Calculated properties

Within r2SCAN meta-GGA, interstitial O near the interface of SiO2 on the polar faces of Al0.25Ga0.75N (5.1 Å into the Al0.25Ga0.75N from interface 2, the N face, (000-1), of Al0.25Ga0.75N against SiO2, bonded to 2 Al + 2 Ga at charge +2, bonded to 3 Al at charge -2) (remark: one site in one model; a metastable level in HSE06; not converged with the cell's size; the same calculation in HSE06 missed its lab check) is found to have an ε(-1/-2) − E_VBM, Al0.25Ga0.75N of 1.67 eV.